formation of OH* and H* from H2O* on the Mo(321) slab with Cp preadsorbed at a surface density of 2.4 nm⁻², supercell area of 1.67 nm² by r2SCAN+rVV10//rev-vdW-DF2 (remark: the same calculation in rev-vdW-DF2 missed its lab check on clean surfaces' barriers; the layer has a lower arrangement that the search missed) => activation energy (Ea) relative to the adsorbed reactant state 0.42 eV
reaction cyclo[C(CH3)(CHC(CH3)(O))OSi]* → SiOC(CH3)(CHC(CH3)(O))* on Rh(100) by rev-vdW-DF2 (remark: this method missed its lab check; further bonds break past the saddle) => activation energy (Ea) relative to the adsorbed reactant state 1.32 eV
the reaction CH3CHCH* → CH3CCH* + H* on Al/Ru-terminated RuAl(110) by r2SCAN+rVV10//rev-vdW-DF2 (remark: the same calculation in rev-vdW-DF2 missed its lab check; the saddle is mainly another motion than the bond's breaking; the slab's lower magnetic state isn't used) => activation energy (Ea) relative to the adsorbed reactant state 0.34 eV
CH3CH2CH2* → CH3CHCH2* + H* on the Al-terminated NiAl(100) surface by RPBE//rev-vdW-DF2 (remark: the barrier may be too low, as DFT didn't follow the whole path) => activation energy (Ea) relative to the adsorbed reactant state 1.05 eV
reaction Co(cyclo[CCHCHCHCH])* → Co* + cyclo[CCHCHCHCH]* on Co/Si-terminated CoSi2(110) by r2SCAN+rVV10//rev-vdW-DF2 (remark: the same calculation in rev-vdW-DF2 missed its lab check; the saddle has no imaginary mode on a rigid slab) => activation energy (Ea) relative to the adsorbed reactant state 0.65 eV
CHCC* → CCC* + H* on Al/Cu-terminated η2-CuAl(001) (axes b < c < a) by optB88-vdW//rev-vdW-DF2 (remark: the same calculation in rev-vdW-DF2 missed its lab check) => activation energy (Ea) relative to the adsorbed reactant state 2.23 eV
CNH* → CN* + H* on the Al-terminated Ni2Al3(10-11) surface by rev-vdW-DF2 (remark: this method missed its lab check) => activation energy (Ea) relative to the adsorbed reactant state 1.51 eV
reaction chd* → cyclo[CH2CHCHCHCHCH]* + H* on Ir(111) precovered with 1.9 (EtCp) per nm², 1.61 nm² cell, chd: 1,3-cyclohexadiene by rev-vdW-DF2 (remark: this method missed its lab check on clean surfaces' barriers) => activation energy (Ea) relative to the adsorbed reactant state 0.50 eV
HI* → H* + I* on CH3-precovered Ru(0001) (6.9 CH3/nm²), supercell area of 1.02 nm² by rev-vdW-DF2 (remark: this method missed its lab check on clean surfaces' barriers; the saddle has no imaginary mode on a rigid slab; the saddle is mainly another motion than the bond's breaking) => activation energy (Ea) relative to the adsorbed reactant state 0.24 eV, reverse reaction barrier with respect to separately adsorbed products 2.36 eV
reaction Hf(cyclo[CCHCHCHCH])(NH)* → Hf(cyclo[CCHCHCHCH])* + NH* on Hf/N-terminated HfN(100) by optB88-vdW//rev-vdW-DF2 (remark: the same calculation in rev-vdW-DF2 missed its lab check) => activation energy (Ea) relative to the adsorbed reactant state 2.32 eV
reaction Ni(EtCp)2* → Ni(cyclo[C(CHCH3)CHCHCHCH])(EtCp)* + H* on Ni/Si-terminated NiSi(111) precovered with 5.2 Cl per nm², supercell area of 1.54 nm² by RPBE//rev-vdW-DF2 (remark: the layer rearranges into a higher form than its reference, and a lower one may exist; the search may have missed a lower arrangement of the layer; the reactant is unbound in this method, so this means little) => activation energy (Ea) relative to the adsorbed reactant state 0.84 eV
dissociation of adsorbed SiCl3 into adsorbed SiCl2 and Cl on the Si/Ti-terminated Ti5Si3(0001) surface by optB88-vdW//rev-vdW-DF2 (remark: the same calculation in rev-vdW-DF2 missed its lab check; the program warned about an electronic state; the barrier may be too low, as DFT didn't follow the whole path) => activation energy (Ea) relative to the adsorbed reactant state 0.59 eV